1. amorphous InGaZnO₄ quenched at 270 K/ps, O atom (bonded to 1 In and 2 Zn; 3.85 Å from the defect) at interstitial H (charge -1; as H on metal; nearest metals Zn at 1.6 Å, Ga at 2.4 Å, Ga at 2.6 Å, Zn at 3.3 Å and Zn at 3.4 Å): LAK on r2SCAN geometries (remark: such values missed their lab check; a learned potential made the glass; usually not the lowest form at this charge; includes a lasting rearrangement of the glass) C_Q (e²qQ/h) of ¹⁷O 4.24 MHz